First-principles data

According to PBEsol ΔSCF on r²SCAN+rVV10 geometries, a surface Co atom (bonded to 7 Si, and to In of the adsorbate; 0.5 Å below the adsorbate-free surface's top heavy atom) beside intact adsorbed InCl3 on CoSi₂(111) (bare, Si-Co-Si termination) (θ = 0.91 nm⁻²) (remark: its lab check passed, but had no case like this; its calibration, in a metal, may not carry over; at best metastable, as a reacted form is lower) has a core-level Co 2p3/2 binding energy (from the Fermi level, calibrated to one measured line) of 778.58 eV.

At the RPBE ΔSCF on r²SCAN+rVV10 geometries level, a surface Co atom (bonded to H and 9 Co; level with the adsorbate-free surface's top heavy atom; one of 3 alike) beside reacted SiH2I2 (split into SiH (on Co), H (on Co) and 2 × I (on Co)) on pristine cobalt (0001) substrate (θ = 1.19 nm⁻²) (remark: its lab check passed, but had no case like this; its calibration, in a metal, may not carry over; other products may be lower; about the mean of a spin-split line) shows a core-level Co 2p3/2 binding energy (from the Fermi level, calibrated to one measured line) of 778.13 eV.